Calculated properties

orthorhombic Al1 Fe2 Ga1 in Pmmm / PBEsol+DMFT at 600 K with a fixed double counting / magnetic-ion contribution to the states at the poorer edge of the DMFT gap (0 if there is no gap or a wide band sets it) 0.00 % / average long-lived magnetic moment of the Fe atoms from DMFT 1.54 Bohr magnetons